compound	space group	case	method	remark	surface energy [J m⁻²]
Co₂Cu₅	Immm	(1 0 0) surface plane, 4.9 Å thick film	LDA	doubtful: it includes the strain energy of another functional's geometry	2.8
Na₂Li₂CaBi₂	R-3m	(11-20) surface plane, 4.9 Å thick film	PBEsol	-	0.5